Relaxed structures from a DFT study of a Ga vacancy near the interface of Al2O3 on In0.5Ga0.5As(110)

They can include metastable forms and reference structures, such as a clean host or a free molecule. Learned potentials proposed many of the starting structures, and made any amorphous part.

A periodic cell (Al60As54Ga29H4In24O90, charge +3), relaxed in r2SCAN:
261
Lattice="11.849 0 0 0 12.4576 0 0.4713 -0.3127 30.4117" pbc="T T T"
As 1.672 4.128 0.133
As 1.656 8.201 0.162
As 7.356 8.252 0.155
As 1.667 12.431 0.284
As 7.838 4.13 0.423
Ga 3.121 6.17 0.47
Ga 9.091 1.885 0.622
Ga 8.903 6.454 0.631
Ga 8.937 10.02 0.697
Ga 2.767 10.282 0.73
Ga 2.805 2.097 0.795
As 7.751 12.272 0.799
H 8.562 12.281 2.079
In 0.246 4.113 2.328
In 0.299 8.21 2.389
In 6.056 8.204 2.42
In 0.201 12.343 2.448
In 6.15 4.149 2.462
As 10.463 6.188 2.536
As 10.515 2.015 2.633
As 4.481 2.113 2.603
As 4.461 6.14 2.583
As 10.476 10.231 2.604
As 4.42 10.251 2.563
In 5.855 12.388 2.644
As 7.666 8.257 4.528
Ga 3.07 2.031 4.637
Ga 9.032 1.963 4.638
As 1.699 4.098 4.577
As 7.755 4.1 4.622
Ga 3.134 6.146 4.631
Ga 9.066 6.236 4.581
As 1.782 8.219 4.578
Ga 3.116 10.311 4.646
Ga 9.047 10.311 4.606
As 1.746 12.386 4.6
As 7.63 12.376 4.629
In 5.845 4.084 6.343
In 0.193 8.245 6.634
In 6.121 8.262 6.615
In 6.123 -0.067 6.739
As 4.453 1.96 6.748
In 0.145 4.059 6.687
As 4.477 6.219 6.74
As 10.409 6.154 6.682
As 4.514 10.322 6.695
As 10.419 10.304 6.667
In 0.201 12.342 6.699
As 10.392 1.945 6.767
As 1.743 8.254 8.746
Ga 3.151 10.305 8.74
As 1.783 -0.08 8.77
As 7.738 -0.059 8.834
Ga 3.081 2.031 8.81
As 8.916 2.11 8.79
As 1.73 4.092 8.768
Ga 3.071 6.168 8.764
Ga 9.361 6.669 8.793
As 7.649 8.359 8.761
Ga 9.149 10.358 8.763
In 0.194 -0.109 10.842
As 10.381 1.957 10.816
As 4.465 6.221 10.789
As 4.524 10.325 10.769
In 6.099 -0.047 10.936
As 4.419 1.953 10.894
In 12.003 4.051 10.856
As 10.413 6.152 10.902
In 0.202 8.257 10.871
In 6.109 8.258 10.895
As 10.408 10.305 10.854
In 5.81 4.081 11.235
As 1.762 -0.1 12.933
As 1.756 4.074 12.939
Ga 3.115 6.16 12.895
As 1.796 8.257 12.922
Ga 3.197 10.329 12.851
Ga 8.956 10.351 12.87
As 7.611 -0.034 13.034
Ga 9.001 1.981 12.967
As 7.687 4.105 12.982
Ga 9.013 6.22 12.987
As 7.636 8.248 12.983
Ga 3.101 1.984 13.061
In 11.863 -0.121 14.896
As 10.282 10.284 14.872
As 4.59 10.385 14.857
As 10.456 2.035 14.965
As 4.403 6.143 14.979
As 10.443 6.161 14.998
In 11.951 8.316 14.953
In 6.043 4.076 15.149
In 12.044 4.084 15.056
In 6.004 8.209 15.075
As 4.467 2.003 15.155
In 6.224 -0.012 15.332
Ga 2.625 6.444 16.703
Ga 3.033 10.321 16.727
As 1.64 -0.078 16.909
Ga 8.909 10.252 16.939
Ga 2.805 2.051 17.039
As 7.954 3.819 16.975
Ga 9.017 6.022 17.034
As 1.405 8.489 17.132
As 7.573 8.063 17.176
As 1.503 4.264 17.312
As 7.807 -0.032 17.434
Ga 9.647 1.706 17.375
H 4.021 10.438 17.947
H 7.089 4.011 18.202
O 3.589 6.632 18.335
O 10.319 9.991 18.28
O 10.844 2.83 18.451
O 9.965 5.548 18.845
O 3.393 1.457 18.889
O 10.47 0.502 18.992
O 4.992 4.061 19.146
Al 11.34 4.455 19.125
Al 10.965 11.346 19.209
Al 2.098 0.136 19.294
Al 3.81 5.285 19.424
Al 3.853 7.845 19.592
Al 7.025 8.444 19.633
O 5.154 9.026 19.576
Al 9.729 9.098 19.723
O 8.04 9.873 19.682
O 0.781 11.184 19.709
O 8.745 7.655 19.853
Al 11.167 1.83 19.978
Al 4.021 2.68 19.998
O 6.256 11.562 20.068
O 2.771 4.086 20.225
O 3.187 11.268 20.23
O 1.1 1.359 20.27
Al 8.986 6.026 20.254
O 2.273 8.358 20.336
Al 4.846 10.609 20.343
O 5.926 2.286 20.421
Al 6.241 4.002 20.422
O 0.681 5.68 20.397
O 7.342 5.375 20.531
O 4.52 6.504 20.538
Al 1.864 10.103 20.532
O 10.905 3.599 20.742
O 11.268 8.538 20.656
Al 6.3 0.664 20.781
O 10.062 10.752 20.756
Al 8.08 11.188 20.779
Al 0.763 7.381 20.894
O 8.036 0.517 21.107
O 6.693 7.942 21.398
Al 1.656 4.608 21.498
Al 5.933 6.317 21.625
O 10.653 1.172 21.679
O 3.537 2.141 21.676
Al 1.847 1.777 21.805
O 5.441 4.497 21.932
O 9.81 5.931 21.869
Al 11.158 9.948 21.981
O 5.217 0.396 22.089
O 1.166 9.964 22.148
O 4.96 10.173 22.109
Al 8.995 1.398 22.239
Al 10.181 4.197 22.252
O 7.742 10.476 22.405
O 1.122 3.195 22.52
O 8.721 3.133 22.614
Al 6.439 9.245 22.562
O 2.615 5.438 22.718
O 0.55 7.067 22.701
O 1.401 0.491 22.964
Al 4.802 1.963 23.008
Al 10.608 7.146 23.007
Al 11.452 0.411 23.062
O 5.185 6.594 23.186
O 10.399 8.874 23.179
O 11.012 11.234 23.305
Al 4.737 11.59 23.251
Al 4.314 5.026 23.358
O 8.917 0.428 23.72
O 11.113 4.384 23.722
Al 1.94 9.657 23.715
O 2.869 8.176 23.831
O 6.431 1.954 23.898
Al 1.945 6.613 23.916
Al 7.934 11.375 23.965
Al 7.571 3.293 24.122
O 4.254 3.408 24.053
O 3.186 10.885 24.137
O 4.072 0.73 24.177
O 6.114 8.737 24.195
O 6.232 11.672 24.208
Al 0.446 2.991 24.302
O 11.16 1.554 24.366
Al 4.507 7.652 24.414
Al 2.327 0.562 24.493
O 10.101 6.708 24.628
Al 10.691 10.029 24.608
O 6.892 4.743 24.67
O 3.583 6.023 24.921
O 0.672 9.673 24.915
O 2.038 2.234 24.973
O 8.839 10.257 24.971
Al 9.49 1.272 25.234
Al 5.987 0.663 25.281
Al 11.208 5.332 25.265
O 8.8 2.911 25.359
O 0.886 6.389 25.39
Al 3.679 2.781 25.589
O 12.057 3.833 25.864
Al 6.534 8.509 25.911
O 2.04 -0.207 26.045
O 7.699 0.456 25.972
Al 3.305 11.011 25.97
O 7.499 7.008 26.083
O 4.799 8.181 26.141
Al 9.248 7.028 26.159
Al 6.825 5.309 26.301
O 4.902 11.457 26.337
O 5.007 1.802 26.359
O 10.753 10.317 26.39
O 2.979 3.983 26.747
Al 3.767 5.607 26.651
O 10.176 5.646 26.769
O 2.499 9.703 26.834
Al 0.638 9.941 26.769
Al 8.957 10.094 26.797
O 10.07 1.405 26.889
O 7.11 9.813 26.951
O 5.354 5.431 27.11
Al 1.169 6.809 27.135
Al 8.96 3.042 27.161
Al 1.306 3.665 27.238
O 9.429 8.363 27.296
O 2.883 6.956 27.448
O 7.708 4.301 27.5
Al 3.716 8.562 27.529
O 12.138 8.267 27.589
Al 7.893 0.33 27.735
Al 5.727 10.724 27.718
Al 1.743 0.328 27.798
O 0.929 1.979 27.825
O 0.73 5.262 27.954
O 0.488 11.465 27.968
O 9.054 11.461 27.998
Al 4.944 1.205 28.099
Al 11.072 1.856 28.241
O 6.259 -0.131 28.325
O 3.365 0.575 28.273
O 8.016 1.981 28.286
O 10.378 3.499 28.332
Al 10.845 5.198 28.345
O 4.697 9.579 28.528
Al 10.654 8.244 28.612
Al 10.711 11.476 28.77
Al 6.921 3.31 28.854
O 5.405 2.552 29.079
O 10.504 6.592 29.365
O 10.691 0.711 29.518
O 10.578 9.804 29.493
H 4.702 5.862 29.778

A periodic cell (Al60As54Ga29H4In24O90, charge +3), relaxed in r2SCAN:
261
Lattice="11.849 0 0 0 12.4576 0 0.4713 -0.3127 30.4117" pbc="T T T"
As 1.726 4.133 0.102
As 1.69 8.2 0.164
As 7.35 8.253 0.155
As 1.7 12.42 0.267
As 7.826 4.139 0.403
Ga 9.061 1.88 0.518
Ga 3.166 6.18 0.463
Ga 8.906 6.457 0.604
Ga 8.941 10.015 0.671
Ga 2.82 10.276 0.706
Ga 2.84 2.091 0.771
As 7.74 12.261 0.78
H 8.575 12.271 2.045
In 0.254 4.161 2.259
In 0.356 8.213 2.405
In 0.21 12.308 2.409
As 10.549 2.019 2.49
In 6.157 4.162 2.459
As 10.48 6.217 2.499
In 6.122 8.208 2.46
As 4.505 2.114 2.591
As 4.492 6.166 2.584
As 4.452 10.236 2.571
As 10.489 10.212 2.58
In 5.865 12.385 2.651
Ga 8.776 2.014 4.138
As 1.795 -0.048 4.54
As 1.759 4.095 4.486
As 7.715 4.119 4.637
Ga 9.118 6.197 4.558
As 1.793 8.21 4.623
As 7.689 8.233 4.587
Ga 9.073 10.289 4.581
Ga 3.151 2.05 4.664
Ga 3.212 6.157 4.662
Ga 3.154 10.286 4.662
As 7.653 12.376 4.664
As 4.48 2.022 6.747
In 0.446 4.442 6.669
As 10.361 6.151 6.715
In 0.165 8.241 6.682
In 6.112 8.229 6.694
As 4.536 10.334 6.716
As 10.367 10.348 6.7
In 0.443 12.072 6.695
In 6.115 -0.016 6.8
In 6.128 4.048 6.752
As 4.532 6.135 6.75
Ga 3.139 2.026 8.829
As 9.216 2.012 8.758
Ga 3.142 6.182 8.801
As 1.746 8.244 8.769
As 7.696 8.237 8.781
Ga 3.15 10.296 8.77
Ga 9.069 10.335 8.83
As 1.765 -0.045 8.862
As 7.695 0.009 8.916
As 7.699 4.013 8.889
As 1.751 4.079 8.857
Ga 9.073 6.15 8.868
As 4.501 6.151 10.835
As 4.517 10.318 10.793
In 11.958 -0.062 10.923
As 4.419 2.023 10.937
In 11.963 4.084 10.942
As 10.402 6.174 10.93
In 0.172 8.247 10.889
In 6.091 8.225 10.876
As 10.385 10.307 10.876
In 6.03 -0.012 11.002
As 10.308 2.017 10.975
In 6.057 4.05 10.992
Ga 3.123 6.157 12.898
As 1.783 8.246 12.926
Ga 3.166 10.32 12.867
Ga 8.917 10.335 12.89
As 1.754 -0.09 12.95
As 1.755 4.081 12.977
Ga 9.001 6.172 13.014
As 7.619 8.222 12.978
As 7.585 -0.04 13.07
Ga 3.097 2 13.069
Ga 8.913 2.027 13.097
As 7.599 4.122 13.082
In 11.844 -0.132 14.906
As 10.262 10.277 14.879
As 4.564 10.383 14.871
As 10.454 2.031 15.013
As 4.371 6.161 15.004
As 10.429 6.168 15.024
In 11.941 8.316 14.958
In 12.025 4.095 15.08
In 5.991 8.211 15.072
As 4.447 2.003 15.175
In 5.993 4.094 15.216
In 6.195 -0.017 15.36
Ga 2.596 6.463 16.712
Ga 3.009 10.316 16.74
As 1.617 -0.081 16.919
Ga 8.891 10.255 16.944
Ga 2.783 2.049 17.039
As 7.93 3.816 17.019
Ga 9.004 6.018 17.047
As 7.557 8.061 17.178
As 1.368 8.499 17.155
As 1.493 4.271 17.33
Ga 9.628 1.718 17.383
As 7.794 -0.031 17.451
H 3.998 10.439 17.962
H 7.155 3.993 18.307
O 3.571 6.644 18.34
O 10.307 9.995 18.284
O 10.828 2.839 18.463
O 3.382 1.456 18.89
O 9.959 5.554 18.858
O 10.461 0.508 18.995
O 4.97 4.069 19.138
Al 11.337 4.462 19.124
Al 10.953 11.352 19.207
Al 2.087 0.14 19.294
Al 3.787 5.29 19.419
Al 3.841 7.85 19.596
Al 7.012 8.447 19.628
O 5.141 9.03 19.581
Al 9.716 9.103 19.724
O 8.026 9.875 19.683
O 0.766 11.191 19.721
O 8.733 7.662 19.861
Al 11.163 1.837 19.974
Al 4.008 2.686 19.99
O 6.243 11.563 20.069
O 2.758 4.088 20.23
O 3.174 11.277 20.24
O 1.092 1.365 20.27
Al 8.974 6.032 20.258
O 2.264 8.367 20.346
Al 4.832 10.613 20.341
O 5.913 2.295 20.413
Al 6.228 4.011 20.403
O 0.675 5.693 20.402
O 7.327 5.387 20.54
O 4.503 6.505 20.54
Al 1.852 10.111 20.535
O 11.252 8.542 20.667
Al 6.291 0.672 20.764
O 10.921 3.607 20.75
O 10.047 10.758 20.759
Al 8.067 11.195 20.773
Al 0.755 7.392 20.893
O 8.025 0.524 21.099
O 6.678 7.947 21.397
Al 1.641 4.613 21.498
Al 5.923 6.319 21.619
O 10.647 1.178 21.675
O 3.532 2.142 21.671
Al 1.844 1.782 21.8
O 5.427 4.495 21.924
O 9.801 5.936 21.871
Al 11.143 9.956 21.98
O 5.223 0.408 22.088
O 4.95 10.182 22.111
Al 8.988 1.404 22.226
Al 10.181 4.204 22.247
O 1.151 9.971 22.15
O 7.73 10.482 22.403
O 1.124 3.197 22.526
O 8.72 3.14 22.605
Al 6.427 9.25 22.556
O 2.602 5.444 22.717
O 0.542 7.079 22.704
O 1.398 0.494 22.959
Al 4.8 1.977 22.992
Al 10.6 7.158 23
Al 11.451 0.417 23.052
O 5.178 6.595 23.185
O 10.389 8.885 23.187
Al 4.736 11.602 23.246
Al 4.302 5.029 23.344
O 11.003 11.244 23.309
O 8.904 0.435 23.71
O 11.111 4.385 23.719
Al 1.929 9.664 23.709
O 2.861 8.185 23.834
O 6.429 1.971 23.889
Al 1.936 6.621 23.911
O 4.248 3.414 24.048
Al 7.926 11.381 23.956
Al 7.574 3.308 24.105
O 3.171 10.901 24.128
O 4.075 0.743 24.174
O 6.103 8.742 24.193
O 6.226 11.683 24.213
Al 0.445 2.992 24.296
O 11.155 1.558 24.358
Al 4.499 7.653 24.41
Al 2.33 0.556 24.484
O 10.097 6.71 24.62
Al 10.685 10.041 24.611
O 6.894 4.753 24.662
O 3.576 6.029 24.918
O 0.665 9.684 24.917
O 2.034 2.228 24.974
O 8.834 10.272 24.973
Al 9.487 1.28 25.214
Al 5.995 0.696 25.254
O 8.799 2.92 25.348
Al 11.203 5.334 25.255
O 0.88 6.391 25.389
Al 3.674 2.779 25.577
O 12.054 3.835 25.858
Al 6.524 8.51 25.905
O 2.04 -0.208 26.04
O 7.692 0.475 25.963
Al 3.294 11 25.961
O 7.49 7.01 26.078
Al 9.239 7.025 26.145
O 4.793 8.178 26.143
Al 6.818 5.31 26.292
O 4.884 11.431 26.346
O 5.007 1.804 26.353
O 10.747 10.318 26.403
Al 3.766 5.607 26.643
O 2.98 3.983 26.738
O 10.167 5.643 26.759
O 2.493 9.696 26.834
Al 0.637 9.937 26.767
Al 8.942 10.09 26.792
O 10.064 1.403 26.87
O 7.101 9.806 26.953
Al 8.952 3.04 27.148
O 5.351 5.427 27.11
Al 1.168 6.806 27.13
Al 1.308 3.667 27.226
O 9.421 8.359 27.283
O 7.7 4.297 27.489
O 2.88 6.95 27.452
Al 3.712 8.558 27.531
O 12.137 8.264 27.587
Al 7.879 0.33 27.721
Al 5.716 10.715 27.721
Al 1.746 0.331 27.782
O 0.931 1.982 27.816
O 0.726 5.259 27.95
O 0.493 11.468 27.961
O 9.037 11.461 27.986
Al 4.942 1.201 28.087
Al 11.074 1.856 28.208
O 6.252 -0.136 28.32
O 3.359 0.588 28.274
O 8.013 1.978 28.283
O 10.373 3.494 28.319
Al 10.84 5.194 28.328
O 4.689 9.571 28.546
Al 10.647 8.241 28.593
Al 10.703 11.469 28.726
Al 6.911 3.311 28.84
O 5.401 2.543 29.078
O 10.5 6.59 29.349
O 10.682 0.706 29.479
O 10.573 9.804 29.471
H 4.757 5.872 29.782

A periodic cell (Al60As54Ga29H4In24O90, net moment 1 μB), relaxed in r2SCAN:
261
Lattice="11.849 0 0 0 12.4576 0 0.4713 -0.3127 30.4117" pbc="T T T"
As 1.737 4.14 0.11
As 1.692 8.211 0.19
As 7.377 8.273 0.21
As 1.722 12.44 0.257
As 7.835 4.153 0.441
Ga 3.185 6.186 0.502
Ga 9.09 1.909 0.624
Ga 8.914 6.461 0.682
Ga 8.965 10.033 0.749
Ga 2.851 2.11 0.823
Ga 2.787 10.291 0.792
As 7.755 12.282 0.802
H 8.568 12.329 2.081
In 0.29 4.137 2.315
In 0.308 8.223 2.431
In 0.248 12.361 2.436
As 10.561 2.028 2.546
In 6.09 8.22 2.509
As 4.524 2.121 2.606
In 6.217 4.143 2.568
As 4.503 6.146 2.626
As 10.478 6.192 2.56
As 4.403 10.26 2.64
As 10.493 10.257 2.645
In 5.872 12.382 2.689
As 1.698 -0.002 4.636
Ga 3.089 2.062 4.635
As 1.715 4.121 4.563
As 1.764 8.232 4.633
As 7.704 8.216 4.608
Ga 9.258 1.863 4.677
As 7.83 3.988 4.673
Ga 9.092 6.135 4.662
Ga 3.148 6.154 4.68
Ga 9.048 10.306 4.69
Ga 3.05 10.355 4.721
As 7.654 12.376 4.657
In 11.683 0.64 6.48
In 11.936 3.721 6.637
As 4.439 2.045 6.741
In 6.126 4.048 6.681
As 10.469 6.035 6.719
As 4.52 6.145 6.738
In 6.079 8.253 6.676
In 11.947 8.29 6.663
As 4.494 10.359 6.727
As 10.482 10.564 6.686
In 6.084 0.008 6.752
As 1.574 0.046 8.59
As 1.691 4.107 8.743
Ga 3.071 6.184 8.743
As 1.712 8.279 8.734
As 7.708 8.274 8.741
Ga 3.001 10.413 8.694
Ga 9.089 10.384 8.721
Ga 3.036 2.035 8.814
As 9.151 2.039 8.782
Ga 9.081 6.166 8.772
As 7.649 0.014 8.899
As 7.656 4.061 8.871
As 4.436 10.359 10.727
In 11.992 -0.031 10.78
As 4.458 6.19 10.794
In 6.052 8.273 10.792
In 11.982 8.278 10.834
As 10.367 10.357 10.828
As 4.395 2.04 10.905
In 6.013 4.089 10.945
In 11.983 4.112 10.851
As 10.382 6.187 10.889
In 5.993 -0.005 10.96
As 10.315 2.041 10.975
Ga 3.15 10.341 12.822
Ga 8.916 10.36 12.835
As 1.735 -0.067 12.886
As 1.742 4.104 12.942
Ga 3.104 6.187 12.853
As 1.753 8.272 12.892
As 7.592 8.252 12.924
As 7.569 -0.017 13.038
Ga 3.09 2.019 13.018
Ga 8.912 2.049 13.049
As 7.58 4.141 13.048
Ga 8.985 6.196 12.951
In 11.845 -0.112 14.842
As 10.254 10.295 14.849
In 11.943 8.335 14.932
As 4.55 10.402 14.851
As 10.448 2.05 14.994
In 12.025 4.117 15.038
As 4.36 6.181 14.974
As 10.417 6.188 14.991
In 5.99 8.231 15.024
As 4.436 2.01 15.155
In 5.979 4.106 15.166
In 6.205 -0.005 15.327
Ga 2.6 6.471 16.688
Ga 3.008 10.329 16.726
As 1.589 -0.078 16.913
Ga 8.907 10.271 16.917
Ga 2.783 2.041 17.015
As 7.918 3.835 16.998
Ga 9.007 6.031 17.008
As 1.37 8.502 17.146
As 7.558 8.071 17.158
Ga 9.604 1.755 17.329
As 1.489 4.273 17.316
As 7.8 -0.017 17.445
H 3.988 10.455 17.962
H 7.179 3.997 18.313
O 3.577 6.635 18.325
O 10.319 9.986 18.275
O 10.817 2.819 18.461
O 3.39 1.444 18.891
O 9.97 5.54 18.859
O 10.464 0.486 19.021
O 4.971 4.056 19.132
Al 11.34 4.439 19.099
Al 10.973 11.34 19.194
Al 2.096 0.134 19.281
Al 3.78 5.274 19.398
Al 3.854 7.838 19.579
Al 7.03 8.433 19.608
O 5.151 9.019 19.571
Al 9.732 9.093 19.712
O 8.04 9.862 19.676
O 0.782 11.175 19.722
O 8.753 7.651 19.867
Al 11.167 1.818 19.967
Al 4.015 2.672 19.988
O 6.258 11.551 20.067
O 2.766 4.072 20.231
O 3.189 11.269 20.242
O 1.103 1.352 20.273
Al 8.992 6.019 20.254
O 2.287 8.356 20.346
Al 4.845 10.602 20.33
O 5.927 2.284 20.404
Al 6.237 4.002 20.387
O 0.701 5.691 20.41
O 7.34 5.377 20.536
O 4.511 6.488 20.522
Al 1.873 10.099 20.531
O 10.942 3.599 20.746
O 11.278 8.533 20.654
Al 6.306 0.662 20.758
O 10.063 10.738 20.753
Al 8.089 11.186 20.759
Al 0.778 7.384 20.896
O 8.038 0.513 21.104
O 6.685 7.935 21.382
Al 1.651 4.6 21.498
Al 5.93 6.306 21.604
O 10.663 1.175 21.684
O 3.544 2.133 21.675
Al 1.855 1.77 21.803
O 5.437 4.484 21.913
O 9.818 5.921 21.876
Al 11.167 9.941 21.967
O 5.233 0.396 22.077
O 1.177 9.955 22.149
O 4.967 10.169 22.102
Al 9.004 1.393 22.23
Al 10.206 4.188 22.251
O 7.752 10.466 22.388
O 1.135 3.185 22.53
Al 6.446 9.239 22.543
O 8.739 3.128 22.607
O 2.616 5.428 22.717
O 0.561 7.069 22.709
O 1.411 0.481 22.963
Al 4.816 1.958 22.999
Al 10.621 7.138 23.008
Al 11.462 0.407 23.06
O 5.192 6.579 23.173
O 10.408 8.866 23.17
Al 4.75 11.589 23.24
Al 4.316 5.013 23.34
O 11.025 11.227 23.294
O 8.931 0.42 23.709
O 11.127 4.375 23.732
Al 1.958 9.651 23.711
O 2.886 8.168 23.821
O 6.448 1.949 23.884
Al 1.956 6.608 23.918
Al 7.952 11.364 23.944
O 4.268 3.401 24.049
Al 7.588 3.287 24.111
O 3.2 10.881 24.134
O 4.085 0.72 24.165
O 6.13 8.724 24.178
O 6.254 11.67 24.186
Al 0.465 2.979 24.314
O 11.173 1.545 24.369
Al 4.521 7.638 24.404
Al 2.34 0.545 24.494
O 10.123 6.703 24.632
Al 10.709 10.019 24.595
O 6.92 4.743 24.653
O 3.591 6.014 24.91
O 0.688 9.659 24.905
O 2.059 2.22 24.964
O 8.855 10.251 24.953
Al 9.494 1.261 25.229
Al 6.003 0.647 25.276
O 8.815 2.906 25.349
Al 11.231 5.323 25.276
O 0.902 6.387 25.395
Al 3.692 2.773 25.586
O 12.091 3.828 25.872
Al 6.548 8.499 25.898
O 2.044 -0.222 26.044
O 7.722 0.453 25.961
Al 3.324 11.014 25.977
O 7.52 7.002 26.071
O 4.816 8.166 26.126
Al 9.27 7.021 26.165
O 5.036 1.805 26.336
Al 6.848 5.3 26.287
O 4.934 11.457 26.302
O 10.768 10.306 26.367
Al 3.777 5.597 26.642
O 2.991 3.974 26.742
O 10.191 5.634 26.77
O 2.52 9.692 26.82
Al 0.652 9.933 26.765
Al 8.979 10.086 26.784
O 10.081 1.401 26.876
O 7.132 9.809 26.921
O 5.369 5.426 27.076
Al 1.18 6.808 27.148
Al 8.982 3.042 27.154
Al 1.325 3.657 27.276
O 9.447 8.36 27.291
O 2.899 6.948 27.436
O 7.732 4.303 27.487
Al 3.735 8.553 27.524
O 12.147 8.266 27.585
Al 7.929 0.332 27.73
Al 5.757 10.728 27.692
Al 1.763 0.299 27.838
O 0.948 1.958 27.821
O 0.737 5.264 27.956
O 0.503 11.432 27.957
O 9.076 11.45 27.977
Al 4.978 1.214 28.082
O 3.409 0.561 28.204
Al 11.089 1.836 28.234
O 6.287 -0.128 28.295
O 8.038 1.984 28.275
O 10.407 3.489 28.312
Al 10.851 5.195 28.36
O 4.737 9.577 28.483
Al 10.663 8.242 28.627
Al 10.728 11.459 28.78
Al 6.957 3.32 28.871
O 5.434 2.567 29.043
O 10.514 6.596 29.358
O 10.714 0.68 29.483
O 10.593 9.798 29.494
H 4.747 5.908 29.785
